| crystal | space group | functional | result | measured |
|---|---|---|---|---|
| Cs3NaTh2S6 | C2/m | r2SCAN+rVV10 | hole mass along the b-axis 2.3 m0; [101] hole mass 2.9 m0; hole effective mass along a direction 8° from [10−1] 3.6 m0 | - |
| MnGdKTe3 | Cmcm | r2SCAN+rVV10 | hole mass along the b-axis 0.82 m0; hole effective mass along a 1.7 m0; mh* (∥ c) 3.8 m0 | - |
| RuNd2NaO6 | P2_1/c | DFT (r2SCAN) | hole mass along the b-axis 3.1 m0; hole effective mass mh* at 14° from [100] 6.5 m0; mh at 14° to the (001) plane normal 15 m0 | - |
| TiAl2La3O9 | C2/m | r2SCAN+U | hole effective mass along a direction 12° from [10−1] 6.0 m0; mh at 23° to the (001) plane normal 13 m0; hole mass along the b-axis 21 m0 | - |
| Y2P4O13 | C222_1 | DFT (r2SCAN) | hole effective mass along a 1.9 m0; mh* (∥ c) 16 m0; hole mass along the b-axis 48 m0 | - |
| CdSe | P6_3/m | r2SCAN+rVV10 | hole effective mass in the ab plane 1.9 m0; mh* (∥ c) 0.26 m0 | CdSe (wurtzite, P63mc): hole mass = 0.45 m_e (in the basal plane, A valence band), hole mass = 1.1 m_e (along c, A valence band) |
| SbO2H5Cl6 | C2/c | r2SCAN+rVV10 | effective hole mass along a direction tilted 7° from the c axis 2.0 m0; hole effective mass at 7° from the a* axis 11 m0; hole mass along the b-axis 22 m0 | - |
| CuPbF4 | I4/mcm | DFT (r2SCAN) | hole effective mass in the ab plane 2.2 m0; mh* (∥ c) 2.6 m0 | - |
| MnTaMoO6 | P42nm | r2SCAN+U | hole effective mass in the ab plane 1.1 m0 | - |
| CeRb2Cl8 | C2/m | r2SCAN+rVV10 | hole mass along the b-axis 3.1 m0; hole effective mass at 2° from the a* axis 4.0 m0; effective hole mass along a direction tilted 2° from the c axis 14 m0 | - |
| Mn2CrP3O12 | C2/c | r2SCAN+U | hole effective mass at 3° from the a* axis 2.0 m0; effective hole mass along a direction tilted 3° from the c axis 3.7 m0; hole mass along the b-axis 4.2 m0 | - |
| RbYbS2O8 | P2/c | DFT (r2SCAN) | mh* (∥ c) 8.7 m0; hole mass along the b-axis 27 m0 | - |